{"compound": "tetragonal HfMoSn", "space_group": "I4/mmm", "system": "lattice parameters set to HfNbSn values", "method": "DFT (r2SCAN)", "mean nearest-neighbor separation [Å]": 2.875, "⟨d_NN⟩ (Mo site, 12-fold coordination) [Å]": 2.973}
{"compound": "Heusler MnFe₂Si", "system": "[001] axis strained by +1.5%, remaining dimensions unchanged", "method": "DFT-PBEsol", "mean nearest-neighbor separation [Å]": 2.402, "shortest Si nearest-neighbour distance [Å]": 2.402, "distance from Si to its farthest first-shell neighbor [Å]": 2.402}
{"compound": "In4P3Sb", "space_group": "R3m", "system": "on the lattice of In4As3Sb", "method": "DFT (r2SCAN)", "mean nearest-neighbor separation [Å]": 2.645, "⟨d_NN⟩ (P site, 4-fold coordination) [Å]": 2.656}
{"compound": "monoclinic ordered Ca₂Se₀.₅S₂.₅", "space_group": "Cm", "system": "lattice parameters set to Ba₄SeS₅ values", "method": "DFT (r2SCAN)", "mean nearest-neighbor separation [Å]": 2.652, "⟨d_NN⟩ (Ca site, 7-fold coordination) [Å]": 3.213}
{"compound": "trigonal CdHg₅Te₆", "space_group": "P3m1", "system": "[0001] axis strained by +1.6%, remaining dimensions unchanged", "method": "DFT (r2SCAN)", "mean nearest-neighbor separation [Å]": 2.859, "shortest Te nearest-neighbour distance [Å]": 2.854, "distance from Te to its farthest first-shell neighbor [Å]": 2.873}
{"compound": "BaCa2MgO", "space_group": "P4/mmm", "system": "on the lattice of BaSr2MgO", "method": "DFT-PBEsol", "mean nearest-neighbor separation [Å]": 2.840, "⟨d_NN⟩ (Ca site, 2-fold coordination) [Å]": 2.564}
{"compound": "hexagonal WFe₅", "space_group": "P6̄2m", "system": "lattice parameters set to WNi₅ values", "method": "DFT-PBEsol", "mean nearest-neighbor separation [Å]": 2.454, "⟨d_NN⟩ (Fe site, 12-fold coordination) [Å]": 2.502}
{"compound": "rhombohedral RbCa₂O₆At", "space_group": "R3̄", "system": "lattice parameters set to RbSr₂O₆At values", "method": "DFT (r2SCAN)", "mean nearest-neighbor separation [Å]": 2.171, "⟨d_NN⟩ (Ca site, 6-fold coordination) [Å]": 2.426}
{"compound": "trigonal Al₂S₃", "space_group": "P3m1", "system": "lattice parameters set to Al₂Se₃ values", "method": "r2SCAN+D3(BJ)", "mean nearest-neighbor separation [Å]": 2.309, "average first-shell bond length around the S site [Å]": 2.347}
{"compound": "tetragonal K₂SrSnTe₄", "space_group": "I4̄2m", "system": "[100] axis strained by +1.5%, remaining dimensions unchanged", "method": "DFT (r2SCAN)", "mean nearest-neighbor separation [Å]": 3.044, "shortest K nearest-neighbour distance [Å]": 3.545, "distance from K to its farthest first-shell neighbor [Å]": 4.356}
{"compound": "tetragonal ZnPbP₂", "space_group": "I4̄2d", "system": "lattice parameters set to ZnSnP₂ values", "method": "DFT-PBEsol", "mean nearest-neighbor separation [Å]": 2.381, "⟨d_NN⟩ (Pb site, 4-fold coordination) [Å]": 2.571}
{"compound": "hexagonal YCuSn", "space_group": "P6₃mc", "system": "lattice parameters set to YAuSn values", "method": "DFT (r2SCAN)", "mean nearest-neighbor separation [Å]": 2.857, "⟨d_NN⟩ (Cu site, 7-fold coordination) [Å]": 2.901}
{"compound": "GeC", "space_group": "P-6m2", "system": "-3% biaxial strain in the (0001) plane, other dimensions held", "method": "DFT (r2SCAN)", "mean nearest-neighbor separation [Å]": 1.852, "shortest C nearest-neighbour distance [Å]": 1.595, "distance from C to its farthest first-shell neighbor [Å]": 1.958}
{"compound": "monoclinic GeTiO₄", "space_group": "Cc", "system": "ε_biax = +2% in the (100) plane", "method": "DFT (r2SCAN)", "mean nearest-neighbor separation [Å]": 1.747, "shortest O nearest-neighbour distance [Å]": 1.733, "distance from O to its farthest first-shell neighbor [Å]": 1.805}
{"compound": "rhombohedral Y₃Ag₃ZrTe₈", "space_group": "R3̄m", "system": "lattice parameters set to Y₃In₃ZrTe₈ values", "method": "DFT (r2SCAN)", "mean nearest-neighbor separation [Å]": 3.084, "⟨d_NN⟩ (Ag site, 6-fold coordination) [Å]": 3.292}
{"compound": "tetragonal Mg₂ScZrAu₂Cu₂", "space_group": "P4̄m2", "system": "lattice parameters set to Mg₂ScZrAu₂Ag₂ values", "method": "DFT (r2SCAN)", "mean nearest-neighbor separation [Å]": 2.874, "⟨d_NN⟩ (Cu site, 8-fold coordination) [Å]": 2.895}
{"compound": "Sr2BiH2", "space_group": "I4/mmm", "system": "on the lattice of Sr2BiF2", "method": "DFT (r2SCAN)", "mean nearest-neighbor separation [Å]": 2.702, "⟨d_NN⟩ (H site, 4-fold coordination) [Å]": 2.474}
{"compound": "Hg4SSeTe2", "space_group": "P3m1", "system": "on the lattice of Cd4SSeTe2", "method": "DFT (r2SCAN)", "mean nearest-neighbor separation [Å]": 2.686, "⟨d_NN⟩ (Hg site, 4-fold coordination) [Å]": 2.725}
{"compound": "Ca2SnO4", "space_group": "Pbam", "system": "+3% biaxial strain in the (001) plane, other dimensions held", "method": "hybrid DFT (HSE06)", "mean nearest-neighbor separation [Å]": 2.178, "shortest Ca nearest-neighbour distance [Å]": 2.391, "distance from Ca to its farthest first-shell neighbor [Å]": 2.844}
{"compound": "hexagonal diamond Si", "space_group": "P63/mmc", "system": "+1.5% biaxial strain in the (0001) plane, other dimensions held", "method": "DFT (r2SCAN)", "mean nearest-neighbor separation [Å]": 2.378, "shortest Si nearest-neighbour distance [Å]": 2.378, "distance from Si to its farthest first-shell neighbor [Å]": 2.381}
{"compound": "ZnCdSn3O8", "space_group": "Cm", "system": "+1.5% uniaxial strain along [010], other dimensions held", "method": "DFT (r2SCAN)", "mean nearest-neighbor separation [Å]": 2.055, "shortest Sn nearest-neighbour distance [Å]": 2.022, "distance from Sn to its farthest first-shell neighbor [Å]": 2.124}
{"compound": "Rb2In2PbSn", "space_group": "P4mm", "system": "+3.6% shear strain between [001] and [110]", "method": "DFT (r2SCAN)", "mean nearest-neighbor separation [Å]": 3.268, "shortest Rb nearest-neighbour distance [Å]": 3.691, "distance from Rb to its farthest first-shell neighbor [Å]": 4.107}
{"compound": "triclinic ScNiF₆", "space_group": "P1̄", "system": "lattice parameters set to ScPtF₆ values", "method": "DFT (r2SCAN)", "mean nearest-neighbor separation [Å]": 1.922, "⟨d_NN⟩ (Ni site, 6-fold coordination) [Å]": 1.911}
{"compound": "InAl7N5AsP2", "space_group": "Pm", "system": "+2% uniaxial strain along [010], other dimensions held", "method": "DFT (r2SCAN)", "mean nearest-neighbor separation [Å]": 2.028, "shortest P nearest-neighbour distance [Å]": 2.244, "distance from P to its farthest first-shell neighbor [Å]": 2.416}
{"compound": "tetragonal Mg₃BN₃", "space_group": "P4/mmm", "system": "(001) in-plane biaxial strain of +1.6%, no out-of-plane cell relaxation", "method": "DFT (r2SCAN)", "mean nearest-neighbor separation [Å]": 1.755, "shortest Mg nearest-neighbour distance [Å]": 2.015, "distance from Mg to its farthest first-shell neighbor [Å]": 2.282}
{"compound": "cubic PdGe", "space_group": "P2₁3", "system": "lattice parameters set to NiGe values", "method": "DFT (r2SCAN)", "mean nearest-neighbor separation [Å]": 2.492, "⟨d_NN⟩ (Pd site, 13-fold coordination) [Å]": 2.678}
{"compound": "KCuH2", "space_group": "C2/m", "system": "+3% uniaxial strain along [001], other dimensions held", "method": "DFT-PBEsol", "mean nearest-neighbor separation [Å]": 2.001, "shortest H nearest-neighbour distance [Å]": 1.697, "distance from H to its farthest first-shell neighbor [Å]": 1.699}
{"compound": "trigonal Zr₃SSe₅", "space_group": "P3m1", "system": "(0001) in-plane biaxial strain of +2%, no out-of-plane cell relaxation", "method": "r2SCAN+D3(BJ)", "mean nearest-neighbor separation [Å]": 2.678, "shortest Zr nearest-neighbour distance [Å]": 2.587, "distance from Zr to its farthest first-shell neighbor [Å]": 2.718}
{"compound": "ZnSnSe", "space_group": "P3m1", "system": "on the lattice of HgSnSe", "method": "DFT (r2SCAN)", "remark": "doubtful", "mean nearest-neighbor separation [Å]": 2.994}
{"compound": "Si3C", "space_group": "C2/m", "system": "+1.5% biaxial strain in the (001) plane, other dimensions held", "method": "DFT-PBEsol", "mean nearest-neighbor separation [Å]": 1.980, "shortest Si nearest-neighbour distance [Å]": 2.009}
{"compound": "CoAg7", "space_group": "I4/mmm", "system": "on the lattice of CoPd7", "method": "DFT (r2SCAN)", "mean nearest-neighbor separation [Å]": 2.716, "⟨d_NN⟩ (Ag site, 12-fold coordination) [Å]": 2.748}
{"compound": "stannite Cu₂CdGeSe₄", "system": "[100] axis strained by +1.6%, remaining dimensions unchanged", "method": "DFT (r2SCAN)", "mean nearest-neighbor separation [Å]": 2.451, "shortest Se nearest-neighbour distance [Å]": 2.417, "distance from Se to its farthest first-shell neighbor [Å]": 2.678}